hexagonal AsS (P6$_{3}$mc) was studied in rev-vdW-DF2, where its N(E) within ~0.2 eV of E$_{F}$ equals 0.694 states/eV per atom, its mean Fermi speed equals 3.859 10⁵ m/s and its energy relative to the P21/c phase equals 492.2 meV atom⁻¹.
Within PBE+U, hexagonal ordered TiTe$_{0.25}$Se$_{0.75}$ (P$\bar{6}$m2) (in the Ti$_{4}$TeS$_{3}$ lattice) is found to have a N(E) within ~0.2 eV of E$_{F}$ of 0.509 states/eV per atom.
Within PBE+SOC, face-centered cubic Pd (pressurized to 7.5 GPa) is found to have a N(E) within ~0.2 eV of E$_{F}$ of 1.967 states/eV per atom, a mean Fermi speed of 3.041 10⁵ m/s, a direction-averaged Drude plasma frequency of 7.446 eV and a direction-averaged ρλ of 4.129 10⁻¹⁶ Ω m². As measured, Pd (Fm-3m) at ambient pressure has a plasma energy of 5.5 eV.
cubic CoBe (Pm$\bar{3}$m) was studied in revTPSS, where its N(E) within ~0.2 eV of E$_{F}$ equals 0.888 states/eV per atom, its mean Fermi speed equals 3.676 10⁵ m/s, its degree of spin polarisation around E$_{F}$ equals -55.87 % and its largest local spin magnetic moment μ$_{spin}$ equals 0.388 Bohr magnetons.
Within DFT (PBEsol), rhombohedral FeCuSe$_{2}$ (R$\bar{3}$m) (initial symmetry C2/m) is found to have a N(E) within ~0.2 eV of E$_{F}$ of 0.701 states/eV per atom, a mean Fermi speed of 3.768 10⁵ m/s, a degree of spin polarisation around E$_{F}$ of -23.22 %, a largest local spin magnetic moment μ$_{spin}$ of 2.559 Bohr magnetons and an energy relative to the R$\bar{3}$m phase of 0.00 meV atom⁻¹.
Within DFT (r2SCAN), rhombohedral Sn$_{2}$CGe (R3m) (+2% strain applied along the [1$\bar{1}$00] axis) is found to have a N(E) within ~0.2 eV of E$_{F}$ of 0.157 states/eV per atom and a mean Fermi speed of 4.278 10⁵ m/s.
Within DFT (PBE), cubic Pd$_{3}$Te (Fm$\bar{3}$m) is found to have a N(E) within ~0.2 eV of E$_{F}$ of 0.434 states/eV per atom and a mean Fermi speed of 6.840 10⁵ m/s.
Within RPBE, orthorhombic Ge$_{2}$SiC (Pmm2) (+2% strain applied along the [010] axis) is found to have a N(E) within ~0.2 eV of E$_{F}$ of 0.218 states/eV per atom and a mean Fermi speed of 8.978 10⁵ m/s.
An atomically thin sheet of VMoS$_{4}$ (+1.6% in-plane uniaxial strain perpendicular to the shortest lattice vector) was studied in DFT (PBEsol), where its N(E) within ~0.2 eV of E$_{F}$ equals 0.522 states/eV per atom, its strain energy equals 2.334 meV atom⁻¹ and its in-plane uniaxial stress (+ tensile, − compressive) equals 1.686 N/m.
fcc Al was studied in DFT (PBEsol), where its N(E) within ~0.2 eV of E$_{F}$ equals 0.391 states/eV per atom and its mean Fermi speed equals 14.95 10⁵ m/s.
trigonal TiWSe$_{2}$Te$_{2}$ (P3m1) was studied in PBE+D3(BJ), where its N(E) within ~0.2 eV of E$_{F}$ equals 0.416 states/eV per atom.
orthorhombic Ta$_{3}$ZrSi$_{4}$ (Pmmm) was studied in DFT (PBE), where its N(E) within ~0.2 eV of E$_{F}$ equals 0.378 states/eV per atom.
Within DFT (LDA), tetragonal Fe$_{2}$SrP$_{2}$ (I4/mmm) (in the SrFe$_{2}$As$_{2}$ lattice) is found to have a N(E) within ~0.2 eV of E$_{F}$ of 0.452 states/eV per atom.
orthorhombic Ni$_{2}$PdPt (Pmmm) was studied in DFT (LDA), where its N(E) within ~0.2 eV of E$_{F}$ equals 1.643 states/eV per atom, its mean Fermi speed equals 2.377 10⁵ m/s, its degree of spin polarisation around E$_{F}$ equals -60.43 % and its largest local spin magnetic moment μ$_{spin}$ equals 0.755 Bohr magnetons.
Within r2SCAN+rVV10, hexagonal V$_{2}$STe$_{2}$ (P$\bar{6}$m2) (remark: doubtful: the average over energy may be far from the value at the Fermi level itself, and can even change the other way) is found to have a N(E) within ~0.2 eV of E$_{F}$ of 0.550 states/eV per atom.
Ta2Nb3N5 (C2/m) (at 16 GPa) was studied in DFT (r2SCAN), where its N(E) within ~0.2 eV of E$_{F}$ equals 0.329 states/eV per atom.
monoclinic SnSi$_{6}$C$_{3}$ (Cm) (+5.4% shear deformation between [100] and [010]) was studied in DFT (PBEsol), where its N(E) within ~0.2 eV of E$_{F}$ equals 0.223 states/eV per atom, its strain energy equals 6.143 meV atom⁻¹ and its τ equals 2.717 GPa.
Within AM05, tetragonal Ni$_{2}$LaGe$_{2}$ (I4/mmm) (pressurized to 8 GPa) is found to have a N(E) within ~0.2 eV of E$_{F}$ of 0.750 states/eV per atom.
Within DFT (LDA), WReTe4 (P-6m2) is found to have a N(E) within ~0.2 eV of E$_{F}$ of 0.597 states/eV per atom.
rhombohedral TiSnN$_{2}$ (R$\bar{3}$m) was studied in DFT (PBEsol), where its N(E) within ~0.2 eV of E$_{F}$ equals 0.173 states/eV per atom and its mean Fermi speed equals 2.925 10⁵ m/s.
Within DFT (r2SCAN), tetragonal AlFeLa$_{2}$O$_{6}$ (P4/mmm) is found to have a N(E) within ~0.2 eV of E$_{F}$ of 0.233 states/eV per atom and a degree of spin polarisation around E$_{F}$ of -52.41 %.
Within DFT (PBEsol), cubic Ga$_{6}$Y (Pm$\bar{3}$m) is found to have a N(E) within ~0.2 eV of E$_{F}$ of 0.623 states/eV per atom.
Within DFT (LDA), L11 PtCu (R-3m) is found to have a N(E) within ~0.2 eV of E$_{F}$ of 0.435 states/eV per atom and a mean Fermi speed of 7.272 10⁵ m/s.
Within DFT (PBEsol), Fe7Co (Im-3m) (-1% biaxial strain in the (001) plane) is found to have a N(E) within ~0.2 eV of E$_{F}$ of 0.850 states/eV per atom, a degree of spin polarisation around E$_{F}$ of 27.33 %, a largest local spin magnetic moment μ$_{spin}$ of 2.315 Bohr magnetons, a strain energy of 2.360 meV atom⁻¹ and a mean biaxial stress (tension positive) of -3.283 GPa.